Calculated properties

[HSE] m-hafnium dioxide, substitutional N impurity at the O site (NO): metastable transition level above valence band (+1/0) = 1.75 eV, metastable transition level below conduction band (+1/0) = 3.94 eV, metastable transition level above valence band (0/-1) = 1.58 eV, metastable transition level below conduction band (0/-1) = 4.11 eV